Task: estimate the r2SCAN meta-GGA result for intergranular diffusion of F along the Σ9 (114)[1-10] symmetric tilt boundary in fcc Rh (remark: this method missed its lab check).
Answer: ΔE_sub of F relative to the most stable F state there 0.00 eV, ΔE(F_Rh–V_Rh) vs. the lowest-energy F configuration there 0.27 eV and energy of interstitial F above the most favourable F configuration there 0.36 eV